r²SCAN predicts that BiZrSbO₆ (space group P3̄1c, #163) has a 6s-projected electron count per Bi site in the occupied bands of 1.8, a centre of gravity of the occupied Bi 6s states with respect to the top of the valence band of -8.46 eV, a 6p-projected electron count per Bi site in the occupied bands of 1.2, a centre of gravity of the occupied Bi 6p states with respect to the top of the valence band of -4.23 eV, a 4d-projected electron count per Zr site in the occupied bands of 1.7 and a centre of gravity of the occupied Zr 4d states with respect to the top of the valence band of -3.75 eV.
r²SCAN predicts that Mg₃Au₃Ga₂ (space group C2/m, #12) has an interband ε_2 at 3 eV of 6.2 and an interband ε_2 at 5 eV of 3.0.
r²SCAN+rVV10 gives Ba₆Sb₂AsN (space group P2₁/c, #14) a C46 of 2.3 GPa.
r²SCAN+rVV10 predicts that C14H11BrClNO (space group P-1) has a V_zz(Cl) of 35.1 ×10²¹ V/m², an electric field gradient asymmetry η at the chlorine nucleus of 0.10, an abs(C_Q) for Cl of 69.4 MHz and a highest ν_NQR(Cl) of 34.8 MHz.
r²SCAN gives BaZrSi3O9 (space group P-6c2) an abs(C_Q) for Zr of 0.315 MHz, a highest ν_NQR(Zr) of 0.094 MHz, a V_zz(Si) of 2.61 ×10²¹ V/m² and an electric field gradient asymmetry η at the silicon nucleus of 0.53.
r²SCAN gives ordered LiHg₀.₅Zn₀.₅Cl₃ (space group R3, #146) a calculated smallest direct gap of 2.79 eV and a calculated fundamental gap including spin–orbit effects of 2.74 eV.
r²SCAN gives Ca₄Ga₂Ge₅ (space group P2/m, #10) a mean Bader atomic volume of calcium of 14.7 Å^3, a mean Bader atomic volume of gallium of 24.4 Å^3 and a mean Bader atomic volume of germanium of 29.1 Å^3.
r²SCAN shifted to the HSE06 gap predicts that ErVO₄ (space group I4₁/amd, #141) has a real part of the refractive index at 589 nm with the electric field perpendicular to c of 2.03 and an index of refraction for c-polarized light (589 nm) of 2.21.
r²SCAN gives Ca₂Pd₄Sn₃Bi (space group P4̄m2, #115) a N_3d(E_F) of Ca in states/(eV·Ca atom) of 0.35, a N_4d(E_F) of Pd in states/(eV·Pd atom) of 0.26, a N_5s(E_F) of Sn in states/(eV·Sn atom) of 0.063, a N_5p(E_F) of Sn in states/(eV·Sn atom) of 0.62, a N_6s(E_F) of Bi in states/(eV·Bi atom) of 0.090 and a N_6p(E_F) of Bi in states/(eV·Bi atom) of 0.35.
r²SCAN predicts that Pb₂NiPaS₅ (space group Cmc2₁, #36) has a 6s-projected electron count per Pb site in the occupied bands of 1.9, a centre of gravity of the occupied Pb 6s states with respect to the top of the valence band of -7.69 eV, a 6p-projected electron count per Pb site in the occupied bands of 1.4, a 3d-projected electron count per Ni site in the occupied bands of 8.7, a centre of gravity of the occupied Ni 3d states with respect to the top of the valence band of -1.80 eV and a 6d-projected electron count per Pa site in the occupied bands of 2.8.
r²SCAN+rVV10 gives TiF4 (space group P-1) a calculated smallest direct gap of 5.73 eV.
HSE06 gives Mg₂NiO₃ (space group P3̄m1, #164) a calculated smallest direct gap of 5.34 eV.